Calculations on W at the Hf site near the interface of a-HfO2 on ML WSe2 (a-HfO2 side, 2.7 Å from interface 1, site with 7 O nearest neighbors) with HSE06+D3(BJ) (remark: one site in one model; this method missed its lab check) yield a vertical level for charge 0 → +1 above the VBM of monolayer WSe2 of 0.33 eV, a lattice relaxation energy following the vertical 0 → +1 transition of 1.06 eV and a ΔQ (+1/0) of 3.8 amu^½ Å.